First-principles data

Q: What does GLLB-SC give for macedonite (O3PbTi) (remark: doubtful)?
A: The me* is 1.00 m0.

Q: What does DFT-PBEsol give for CdHgS6Zr2 in R32 (biaxially strained by -0.8% in the (0001) plane)?
A: The me* is 0.39 m0.

Task: estimate the DFT-r2SCAN result for GaIn2N4Y in Cm.
Answer: me* 0.12 m0

Q: What does DFT-PBEsol give for monoclinic HfO2 in P21/c (+1.5% biaxial (001) strain at constant perpendicular cell length)?
A: The me* is 1.35 m0.

Q: What does TASK give for Pb2TiSnO6 in P4/mmm (remark: doubtful)?
A: The me* is 0.83 m0.

Task: estimate the DFT-PBEsol result for AlLa2O6Sc in I4/m.
Answer: me* 0.68 m0

Q: What does DFT-PBEsol give for Hf3N8Si3 in Imm2?
A: The me* is 0.62 m0.

Q: What does DFT-PBEsol give for Zn2GaAl3O8 in Cm (+2.4% biaxial strain in the (100) plane, other dimensions held)?
A: The me* is 0.28 m0.

Task: estimate the DFT-PBE result for Hf2O6PbSr in Pmm2 (sheared by +1.5% between the [010] and [100] axes) (remark: doubtful).
Answer: me* 1.07 m0

Task: estimate the SCAN result for Al6MoO12 in R-3 (remark: doubtful).
Answer: me* 6.67 m0

Task: estimate the DFT-PBEsol result for orthorhombic ZnSiN2 in Pna21.
Answer: me* 0.33 m0

Task: estimate the DFT (LDA) result for half-Heusler PtSbY (remark: doubtful: the gap is so narrow that the bands may be inverted).
Answer: me* 0.03 m0